isolated neutral Sc–Ru atom pair, lowest-energy state found, zero impact parameter, as a function of c.m. collision energy | scalar-relativistic MP2 (remark: not checked against measurements) | minimum internuclear distance at a collision energy of 100 eV 0.999 angstrom | minimum internuclear distance at a collision energy of 300 eV 0.798 angstrom | minimum internuclear distance at a collision energy of 1000 eV 0.583 angstrom | minimum internuclear distance at a collision energy of 3000 eV 0.400 angstrom